First-principles data

Calculations on an ordered monolayer of the thiol C6HF5S (R-SH → RS* + H*, R = pentafluorophenyl, H* on a surface anion) on clean rutile SnO2(110) with rev-vdW-DF2 (remark: not checked against measurements; sensitive to the slab's thickness; a small difference, which magnifies errors) yield a differential reaction energy per molecule from 1.86 to 2.33 molecules/nm² (negative = favorable) of -1.6 eV and a differential reaction energy per molecule from 2.33 to 3.11 molecules/nm² (negative = favorable) of -1.4 eV.
Calculations on an ordered monolayer of the alcohol C8H18O (R-OH → RO* + ½ H2, R = octyl) on pristine TiN(100) with rev-vdW-DF2 (remark: not checked against measurements; a small difference, which magnifies errors) yield a differential reaction energy per molecule from 3.20 to 3.74 molecules/nm² (negative = favorable) of -2.4 eV and a differential reaction energy per molecule from 3.74 to 4.48 molecules/nm² (negative = favorable) of -1.7 eV.
With r2SCAN+rVV10 on rev-vdW-DF2 geometries, we obtain for an ordered monolayer of the amine C4H11N (R-NH2 → RNH2*, R = butyl) on clean Au(111) (remark: not checked against measurements; without the herringbone reconstruction; a small difference, which magnifies errors; at one density or more, not every molecule is bonded to the surface) a differential reaction energy per molecule from 3.92 to 4.58 molecules/nm² (negative = favorable) of 0.3 eV and a differential reaction energy per molecule from 4.58 to 5.49 molecules/nm² (negative = favorable) of -1.7 eV.
Calculations on an ordered monolayer of C6H6O (R-OH → RO* + H*, R = phenyl, H* on a surface anion) on adsorbate-free monoclinic WO3(001) surface with BEEF-vdW on rev-vdW-DF2 geometries (remark: not checked against measurements; a small difference, which magnifies errors; at one density or more, protons moved, so the layer isn't quite the equation's product) yield a differential reaction energy per molecule from 1.84 to 3.69 molecules/nm² (negative = favorable) of -0.9 eV.
Calculations on an ordered monolayer of the phosphonic acid C2H7O3P (R-PO(OH)2 → RPO3H* + ½ H2, R = ethyl) on bare Pt(111) with optB88-vdW on rev-vdW-DF2 geometries (remark: not checked against measurements; a small difference, which magnifies errors) yield a differential reaction energy per molecule from 3.75 to 4.28 molecules/nm² (negative = favorable) of -0.7 eV.
Calculations on an ordered monolayer of the thiol C6H5F9S (R-SH → RS* + ½ H2, R = 1H,1H,2H,2H-perfluorohexyl) on bare Ta(110) with rev-vdW-DF2 (remark: not checked against measurements; a small difference, which magnifies errors) yield a differential reaction energy per molecule from 2.61 to 3.26 molecules/nm² (negative = favorable) of -3.5 eV and a differential reaction energy per molecule from 3.26 to 3.72 molecules/nm² (negative = favorable) of -2.0 eV.
With BEEF-vdW on rev-vdW-DF2 geometries, we obtain for an ordered monolayer of the amine C4H11N (R-NH2 → RNH2*, R = butyl) on clean β-Ga2O3 (010) surface (remark: not checked against measurements; the uncoated surface has a lower, rebuilt form; a small difference, which magnifies errors; at one density or more, includes a rearrangement of the surface) a differential reaction energy per molecule from 1.46 to 2.91 molecules/nm² (negative = favorable) of -1.4 eV and a differential reaction energy per molecule from 2.91 to 4.37 molecules/nm² (negative = favorable) of -1.1 eV.
Calculations on an ordered monolayer of the amine C4H11N (R-NH2 → RNH2*, R = butyl) on pristine AlN(10-10) with rev-vdW-DF2 (remark: not checked against measurements; a small difference, which magnifies errors; at one density or more, protons moved, so the layer isn't quite the equation's product) yield a differential reaction energy per molecule from 2.59 to 3.24 molecules/nm² (negative = favorable) of -2.2 eV and a differential reaction energy per molecule from 3.24 to 4.32 molecules/nm² (negative = favorable) of -2.5 eV.
Calculations on an ordered monolayer of the alkene C10H20 (C-H* + R-CH=CH2 → C-CH2CH2R*, R = octyl) on H-covered diamond(111) with one H per top C site with BEEF-vdW on rev-vdW-DF2 geometries (remark: not checked against measurements; a small difference, which magnifies errors) yield a differential reaction energy per molecule from 3.65 to 4.56 molecules/nm² (negative = favorable) of -0.5 eV and a differential reaction energy per molecule from 4.56 to 5.21 molecules/nm² (negative = favorable) of -0.6 eV.
Calculations on an ordered monolayer of the thiol C12H23F3S (R-SH → RS* + H*, R = 12,12,12-trifluorododecyl, H* on a surface anion) on clean rutile TiO2(110) with r2SCAN+rVV10 on rev-vdW-DF2 geometries (remark: not checked against measurements; sensitive to the slab's thickness; a small difference, which magnifies errors; at one density or more, not every molecule is bonded to the surface; at one density or more, protons moved, so the layer isn't quite the equation's product) yield a differential reaction energy per molecule from 3.49 to 3.92 molecules/nm² (negative = favorable) of -0.5 eV.
With optB88-vdW on rev-vdW-DF2 geometries, we obtain for an ordered monolayer of the carboxylic acid C19H38O2 (R-COOH → RCOO* + ½ H2, R = octadecyl) on bare β-Mo2N(001) (remark: not checked against measurements; r2SCAN+rVV10's magnetism here may be an artefact; the uncoated surface has a lower, rebuilt form; a small difference, which magnifies errors) a differential reaction energy per molecule from 3.69 to 5.54 molecules/nm² (negative = favorable) of -4.8 eV.
Calculations on an ordered monolayer of the amine C8H19N (R-NH2 → RNH2*, R = octyl) on clean Nb(110) with rev-vdW-DF2 (remark: not checked against measurements; a small difference, which magnifies errors) yield a differential reaction energy per molecule from 3.72 to 4.34 molecules/nm² (negative = favorable) of -1.2 eV and a differential reaction energy per molecule from 4.34 to 5.21 molecules/nm² (negative = favorable) of -1.0 eV.
Calculations on an ordered monolayer of the alcohol C4H10O (R-OH → RO* + H*, R = butyl, H* on a surface anion) on bare MgO(100) with r2SCAN+rVV10 on rev-vdW-DF2 geometries (remark: not checked against measurements; a small difference, which magnifies errors; at one density or more, protons moved, so the layer isn't quite the equation's product) yield a differential reaction energy per molecule from 3.25 to 3.79 molecules/nm² (negative = favorable) of -0.5 eV and a differential reaction energy per molecule from 3.79 to 4.55 molecules/nm² (negative = favorable) of -1.5 eV.
With BEEF-vdW on rev-vdW-DF2 geometries, we obtain for an ordered monolayer of the alkyne C20H38 (R-C≡CH → RCC* + ½ H2, R = octadecyl) on clean Rh(111) (remark: not checked against measurements; a small difference, which magnifies errors) a differential reaction energy per molecule from 4.02 to 4.60 molecules/nm² (negative = favorable) of -3.0 eV and a differential reaction energy per molecule from 4.60 to 5.36 molecules/nm² (negative = favorable) of -3.3 eV.
With r2SCAN+rVV10 on rev-vdW-DF2 geometries, we obtain for an ordered monolayer of the carboxylic acid C7H6O2 (R-COOH → RCOO* + H*, R = phenyl, H* on a surface anion) on alpha-phase Al2O3 with a clean exposed (1-102) plane (remark: not checked against measurements; a small difference, which magnifies errors) a differential reaction energy per molecule from 2.74 to 4.11 molecules/nm² (negative = favorable) of -3.9 eV.
With r2SCAN+rVV10 on rev-vdW-DF2 geometries, we obtain for an ordered monolayer of the phosphonic acid C11H26NO3P (R-PO(OH)2 → RPO3H* + H*, R = 11-aminoundecyl, H* on a surface anion) on bare wurtzite ZnO(10-10) (remark: not checked against measurements; a small difference, which magnifies errors; at one density or more, a proton has passed between the heads, so the equation gives their average form) a differential reaction energy per molecule from 2.98 to 3.98 molecules/nm² (negative = favorable) of -3.2 eV.
Calculations on an ordered monolayer of the carboxylic acid C12H24O2 (R-COOH → RCOO* + H*, R = undecyl, H* on a surface anion) on pristine GaN(10-10) with rev-vdW-DF2 (remark: not checked against measurements; a small difference, which magnifies errors) yield a differential reaction energy per molecule from 2.43 to 3.04 molecules/nm² (negative = favorable) of -4.4 eV and a differential reaction energy per molecule from 3.04 to 4.06 molecules/nm² (negative = favorable) of -2.9 eV.
Calculations on an ordered monolayer of the carboxylic acid C5H10O2 (R-COOH → RCOO* + H*, R = butyl, H* on a surface anion) on clean rutile GeO2(110) with BEEF-vdW on rev-vdW-DF2 geometries (remark: not checked against measurements; sensitive to the slab's thickness; a small difference, which magnifies errors; at one density or more, protons moved, so the layer isn't quite the equation's product) yield a differential reaction energy per molecule from 3.74 to 4.20 molecules/nm² (negative = favorable) of 0.5 eV.
Calculations on an ordered monolayer of the phosphonic acid C10H6F17O3P (R-PO(OH)2 → RPO3H* + ½ H2, R = 1H,1H,2H,2H-perfluorodecyl) on bare WC(0001), ending in W with r2SCAN+rVV10 on rev-vdW-DF2 geometries (remark: not checked against measurements; a small difference, which magnifies errors) yield a differential reaction energy per molecule from 2.28 to 2.73 molecules/nm² (negative = favorable) of -3.6 eV and a differential reaction energy per molecule from 2.73 to 3.42 molecules/nm² (negative = favorable) of -4.4 eV.
Calculations on an ordered monolayer of the sulfonic acid C8H18O3S (R-SO3H → RSO3* + ½ H2, R = octyl) on pristine NiAl(110) with BEEF-vdW on rev-vdW-DF2 geometries (remark: not checked against measurements; a small difference, which magnifies errors) yield a differential reaction energy per molecule from 3.46 to 4.33 molecules/nm² (negative = favorable) of -2.1 eV.